Calculated properties

At the r2SCAN level, monoclinic Ba$_{2}$SnOF$_{6}$ in Cc shows a C$_{44}$ of 30.6 GPa, a C$_{55}$ of 31.7 GPa, a C$_{66}$ of 30.1 GPa, a C$_{15}$ of -16.0 GPa, a C$_{25}$ of 6.4 GPa and a C$_{35}$ of -17.1 GPa.

According to r2SCAN, monoclinic Nb$_{3}$CrMn$_{8}$ in Cm has a μ_0M_s of 0.59 T and a spin polarisation P(E$_{F}$) of 16 %.

At the r2SCAN level, monoclinic Ce$_{8}$C$_{4}$O$_{3}$ in C2/m shows a product of resistivity and electron mean free path along the least favourable axis of 21.9 ×10⁻¹⁶ Ω m² and a degree of transport spin polarisation of -66 %.

According to r2SCAN+rVV10, TaSe in R-3m has an interband part of Im ε(ω) at a photon energy of 0.5 eV of 4.3, an interband part of Im ε(ω) at a photon energy of 0.75 eV of 7.1, an interband part of Im ε(ω) at a photon energy of 1 eV of 8.1, an interband part of Im ε(ω) at a photon energy of 1.25 eV of 6.0, an interband part of Im ε(ω) at a photon energy of 1.5 eV of 8.0 and an interband part of Im ε(ω) at a photon energy of 2 eV of 13.

At the r2SCAN+rVV10 level, trigonal Cs$_{3}$Pb$_{2}$MgBr$_{9}$ in P-3m1 shows an energy above the hull (EAH) of 31 meV/atom, a crystal binding energy relative to isolated atoms of 3.18 eV atom⁻¹, a calculated density of 4.67 g/cm³ and a formation energy per atom including spin-orbit coupling of -1.561 eV atom⁻¹.

According to r2SCAN, tetragonal La$_{2}$Au$_{4}$Ga$_{3}$Si in P-4m2 has a shortest Au–Ga bond length of 2.54 Å, a shortest Au–Si bond length of 2.56 Å and a shortest La–Ga bond length of 3.38 Å.

According to r2SCAN, tetragonal Nb$_{5}$SnGe$_{2}$ in I4/mcm has a shortest Ge–Ge bond length of 2.64 Å, a shortest Nb–Ge bond length of 2.65 Å and a shortest Nb–Sn bond length of 2.86 Å.

At the r2SCAN+U+rVV10 level, monoclinic AgMoCl$_{4}$ in C2/c shows a formation enthalpy of -1.05 eV atom⁻¹.

According to r2SCAN+rVV10, cubic Cs$_{3}$Sn$_{4}$Cl$_{12}$ in Im-3m has a ⟨q$_{Bader}$⟩(Cs) of 0.89 e, a ⟨q$_{Bader}$⟩(Sn) of 1.44 e and a ⟨q$_{Bader}$⟩(Cl) of -0.70 e.

At the r2SCAN level, monoclinic Ta$_{5}$Nb$_{2}$W$_{5}$ in C2/m shows a free-carrier plasma frequency of 5.90 eV, an rms electron group velocity at E$_{F}$ of 5.24 ×10⁵ m/s, a product of electrical resistivity ρ and carrier mean free path λ of 8.25 ×10⁻¹⁶ Ω m², a minimum plasma frequency of 5.62 eV, a largest principal value of ω$_{p}$ of 6.05 eV and a ρλ product along the best axis of 7.78 ×10⁻¹⁶ Ω m².

According to r2SCAN, V12PtGa3 in Pmmm has a D(E$_{F}$) of 1.02 per eV per atom.

At the r2SCAN level, orthorhombic La$_{2}$GaSi$_{3}$ in Imm2 shows a bulk modulus B$_{0}$ of 80 GPa.

At the r2SCAN+U level, monoclinic Bi$_{6}$FeP$_{2}$O$_{14}$F$_{2}$ in C2/c shows a shortest P–O bond length of 1.51 Å, a shortest P–F bond length of 1.60 Å, a shortest Fe–O bond length of 1.94 Å and a shortest Bi–O bond length of 2.15 Å.

According to r2SCAN, tetragonal Ag$_{2}$AlSn in P4/mmm has a reflectance at 450 nm of 79 %, a reflectance at 550 nm of 75 %, a reflectance at 633 nm of 76 % and a reflectance at 650 nm of 76 %.

At the r2SCAN+rVV10 level, monoclinic Nb$_{2}$MoTe$_{6}$ in C2/m shows a formation enthalpy of -0.43 eV atom⁻¹.

According to r2SCAN+U, orthorhombic BeNiPdO$_{4}$ in Imma has an electron DOS effective mass of 1.8 m0, a CB effective density of states at room temperature of 5.8e+19 per cm³, an energy offset of the next same-spin conduction band of 0.00 eV, a m$_{h}$ of 2.2 m0, a hole DOS effective mass of 4.5 m0 and an effective valence band density of states (300 K) of 2.4e+20 per cm³.